First-principles data

r²SCAN gives the barium copper silicide BaCuSi₂ (Pmmn) an atomic volume of 21.8 Å3/atom.
r²SCAN predicts that CaBiO₂At (I4mm) has an atomic volume of 22.3 Å3/atom.